Within r²SCAN, Mg2Ge2PSb3 in C2 is found to have a bulk modulus of 50 GPa.
Rh4MnTi5 in P4/mmm, No. 123 was studied in PBEsol, where its bulk modulus equals 207 GPa.
Within MACE-MPA-0 (machine-learned potential), Cu12PtNi in P-1, No. 2 is found to have a bulk modulus of 143 GPa.
Within PBEsol, ordered BaLaSb0.25As0.75 in Amm2, No. 38 (remark: doubtful: it relaxed to a cell whose proportions differ from the given one's by over 8%) is found to have a bulk modulus of 37 GPa.
Within r²SCAN, Na2LiRhH6 in Fm-3m is found to have a bulk modulus of 44 GPa.
TiZr2S6 in C2/m, No. 12 was studied in PET-MAD-S 1.6+D3(BJ) (machine-learned potential), where its bulk modulus equals 41 GPa.
In2Ga2SSe3 in Pm was studied in r2SCAN+D3(BJ), where its bulk modulus equals 28 GPa.
Within r²SCAN, YS2 in P21/c is found to have a bulk modulus of 85 GPa.
Within PET-OMat-S (machine-learned potential), ordered TiSi0.5Ge1.5 in Pm, No. 6 is found to have a bulk modulus of 105 GPa.
Au7Pd5Ba in Imm2, No. 44 was studied in PET-OMat-S (machine-learned potential), where its bulk modulus equals 105 GPa.
Within B3LYP, SnCaO3 in Cmcm, No. 63 is found to have a bulk modulus of 137 GPa. In experiments on SnCaO3 (Pnma), the bulk modulus is 163 GPa.
Cu2RhBa in R-3m, No. 166 was studied in PET-OMAD-S (machine-learned potential), where its bulk modulus equals 68 GPa.